Computed values

Task: estimate the r²SCAN+rVV10 result for a Ga3Al2As3Sb2(010) slab in Cm, #8 (film thickness 8.3 Å).
Answer: E_surf 0.78 J m⁻²